Computed values

When an O vacancy complexed with added fluorine near the interface of a Si4O5N2 film with its Si(001) substrate (0.3 angstroms inside the Si4O5N2 (amorphous) from interface 1) is calculated with DFT-HSE06 (remark: one site in one model), the total spin moment in charge state -1 is 0.00 μB, the shortest bond length of the F atom, to Si, charge state -1 is 1.585 Å and the partial charge of the fluorine atom from intrinsic atomic orbitals, charge state -1 is -0.55 e. When near-interface V_N, SiO2 on the polar faces of GaN (1.3 Å deep in GaN from interface 1, the Ga-polar (0001) face of GaN in contact with SiO2, 4-fold Ga coordinated) is calculated with DFT-HSE06 (remark: one site in one model), the total spin moment in charge state -3 is 0.00 μB and the d(Ga–Ga), shortest across the vacancy in the -3 charge state is 2.40 Å. When O vacancy with added Cl near the amorphous HfO2/amorphous In2O3 interface (0.0 angstroms inside the HfO2 (amorphous) from interface 1) is calculated with DFT-HSE06 (remark: one site in one model), the total spin moment in charge state +1 is 0.00 μB, the shortest bond length of the Cl atom, to In, charge state +1 is 2.501 Å and the partial charge of the chlorine atom from intrinsic atomic orbitals, charge state +1 is -0.11 e. When an O vacancy with added N near the interface of amorphous SiO2 on amorphous InGaZnO4 (model 2) (1.2 Å into the amorphous InGaZnO4 from interface 1) is calculated with DFT-HSE06 (remark: one site in one model), the total spin moment in charge state +2 is 1 μB, the shortest bond length of the N atom, to O, charge state +2 is 1.332 Å, the partial charge of the nitrogen atom from intrinsic atomic orbitals, charge state +2 is -0.59 e and the largest atomic Hirshfeld spin population, on N, charge state +2 is 0.49 μB. When a near-interface V_O at the 4H-SiC(11-20)/SiO2 interface (distance to interface 2 = 2.2 Å, in a-SiO2, Si coordination number 2) is calculated with DFT-HSE06 (remark: one site in one model), the total spin moment in charge state +1 is 1 μB, the d(Si–Si), shortest across the vacancy in the +1 charge state is 3.86 Å and the largest atomic Hirshfeld spin population, on Si, charge state +1 is 0.65 μB. We ran DFT-HSE06 on interstitial H near the interface of monoclinic HfO2(001) on amorphous SiO2 (5.6 Å into the monoclinic HfO2 from interface 2, bonded to 1 O at charge +1, bonded to 3 Hf at charge -1) (remark: one site in one model) and found that its total spin moment in charge state +1 is 0.00 μB, its shortest bond length of the H atom, to O, charge state +1 is 0.964 Å and its partial charge of the hydrogen atom from intrinsic atomic orbitals, charge state +1 is 0.38 e. We ran DFT-HSE06 on interstitial H near the interface of amorphous HfO2 on amorphous In3GaZn2O8 (6.3 Å into the amorphous In3GaZn2O8 from interface 1, bonded to 1 O at charge +1, bonded to 2 In at charge -1) (remark: one site in one model) and found that its total spin moment in charge state 0 is 1 μB, its shortest bond length of the H atom, to Zn, charge state 0 is 1.92 Å, its partial charge of the hydrogen atom from intrinsic atomic orbitals, charge state 0 is -0.04 e and its largest atomic Hirshfeld spin population, on H, charge state 0 is 0.47 μB. We ran DFT-HSE06 on S-site Te in free-standing 1T-HfS2 single layer (remark: such sites, shapes and spins missed their lab check) and found that its M_tot (spin only, q = +2) is 0.0 μB, its d(Te–S) to the nearest neighbour at q = +2 is 2.46 Å, its atomic charge of Te by Bader partitioning, total charge +2 is -0.12 e, its M_tot (spin only, q = +1) is 1 μB, its d(Te–Hf) to the nearest neighbour at q = +1 is 2.95 Å and its atomic charge of Te by Bader partitioning, total charge +1 is -0.54 e. We ran DFT-HSE06 on a Si dangling bond (backed by three Si) with added OH near the interface of nitrided SiO2 on Si(001) (1.4 Å deep in Si, measured from interface 1) (remark: one site in one model) and found that its total spin moment in charge state 0 is 0.00 μB. We ran DFT-HSE06 on substitutional Ni on the Te site in freestanding 2H-MoTe2 monolayer (remark: such sites, shapes and spins missed their lab check) and found that its M_tot (spin only, q = +1) is 1 μB, its d(Ni–Mo) to the nearest neighbour at q = +1 is 2.61 Å, its atomic charge of Ni by Bader partitioning, total charge +1 is 0.04 e, its d(Ni–Mo) to the nearest neighbour at q = 0 is 2.55 Å, its atomic charge of Ni by Bader partitioning, total charge 0 is 0.02 e and its M_tot (spin only, q = -1) is 3 μB. We ran DFT-HSE06 on substitutional Mn on the W site in freestanding 2H-WS2 monolayer (remark: may be a broken-symmetry spin state; such sites, shapes and spins missed their lab check) and found that its M_tot (spin only, q = +1) is 0.0 μB, its M_tot (spin only, q = 0) is 1 μB and its M_tot (spin only, q = -1) is 2 μB. We ran DFT-HSE06 on a Si dangling bond with three Si back-bonds in the near-interface region of Si(001) covered by HfSiO4 (0.6 Å from the bottom HfSiO4/Si(001) interface (interface 2), on the Si side) (remark: one site in one model) and found that its total spin moment in charge state +1 is 0.00 μB, its shortest bond length of the Si atom, to Si, charge state +1 is 2.291 Å and its partial charge of the silicon atom from intrinsic atomic orbitals, charge state +1 is 0.22 e. When an interstitial H atom close to the interface of amorphous HfO2 with single-layer WS2 (0.4 Å into the monolayer WS2 from interface 2, bonded to 1 O at charge +1, bonded to 1 Hf at charge -1) is calculated with HSE06+D3(BJ) (remark: one site in one model), the total spin moment in charge state -1 is 0.00 μB, the shortest bond length of the H atom, to Hf, charge state -1 is 1.898 Å and the partial charge of the hydrogen atom from intrinsic atomic orbitals, charge state -1 is -0.36 e. We ran DFT-HSE06 on Ti_ad on free-standing ML 2H-MoS2 at 4% tensile biaxial strain (remark: the spin is unsure; such sites, shapes and spins missed their lab check) and found that its M_tot (spin only, q = +1) is 3 μB. When V_Se point defect in a suspended 2H-WSe2 monolayer is calculated with DFT-HSE06 (remark: such sites, shapes and spins missed their lab check), the M_tot (spin only, q = 0) is 0.0 μB and the M_tot (spin only, q = -1) is 1 μB. When near-interface In_Hf in an a-HfO2/a-InGaZn4O7 stack (distance to interface 1 = 1.1 Å, in a-HfO2, O coordination number 7) is calculated with DFT-HSE06 (remark: one site in one model), the total spin moment in charge state -1 is 0.00 μB, the shortest bond length of the In atom, to O, charge state -1 is 2.076 Å and the partial charge of the indium atom from intrinsic atomic orbitals, charge state -1 is 1.14 e.